DFT results

## ordered AuIn0.5Al0.5SSe [P1]
HSE06 results
volume: 25.1 Å3/atom

## ordered Mg0.5Cd0.25Zn0.25S [Amm2]
r2SCANh+SOC results
calculated bandgap: 3.38 eV

## K4OCl2 [I4/mmm]
SevenNet-l3i5 (machine-learned potential) results
compression modulus: 17 GPa

## IrNiSn4 [P4/mmm], on the lattice of CoNiSn4
PBEsol results
room-temperature resistivity: 10.2 μΩ-cm